First-principles data

Q: What does PET-OMat-S (machine-learned potential) give for the Ir-Co compound Ir<sub>4</sub>Co (R-3m)?
A: The bulk modulus is 295 GPa.

Task: estimate the r2SCAN meta-GGA result for MgCdZnS3 (Imm2).
Answer: volume 22 Å³/atom

Q: What does SevenNet-0 (machine-learned potential) give for ordered Ge<sub>1.5</sub>Si<sub>1.5</sub>C (Pmm2) (under an applied pressure of 4.5 GPa) (remark: doubtful: it relaxed to a cell whose proportions differ from the given one's by over 8%)?
A: The lowest optical phonon at the zone centre (negative if imaginary) is 82.79 cm⁻¹.

Task: estimate the r2SCAN meta-GGA result for Sn<sub>2</sub>Ge<sub>4</sub>SeTe<sub>5</sub> (P3m1).
Answer: elastic constant C13 18.69 GPa, elastic constant C33 28.46 GPa, elastic constant C44 23.93 GPa, Poisson's ratio (Hill average) 0.220, longitudinal speed of sound in a polycrystal 3.126 km/s and transverse speed of sound in a polycrystal 1.873 km/s